Calculated properties

RPBE on rescaled PBEsol geometries run on cubic copper [Fm-3m], adsorbed P* on the (100) facet, unreconstructed vicinal (9 -1 1) surface, steps along [011], 11.4 Å terraces, one P per 7.6 Å of step, P at the step bonded to 2 step-foot, 2 terrace and 1 step-edge Cu (remark: not checked against measurements) finished: energy relative to its best terrace site = -0.02 eV